Computed values

Within DFT (PBEsol), La₁₀OSe₁₄ (I4₁/acd) is found to have a formation energy per atom of -2.16 eV per atom.

2H-SnS2 (P-3m1) was studied in HSEsol (remark: of the electrons alone, at long wavelengths), where its refractive index (RI) equals 2.45 and its optical anisotropy Δn equals 0.596. In experiments on it, the refractive index is 2.16 (at 589 nm, least principal value) and the size of the birefringence is 0.69 (CdI2 type, single crystal, at 690 nm).